Calculated properties

mBEEF predicts that Sr4ZnCdO6 (C2/m) has an enthalpy of formation of -2.36 eV/atom.
GGA-PBEsol predicts that trigonal In3Cu2Co2Sb3 (P3m1) has an enthalpy of formation of -0.01 eV/atom.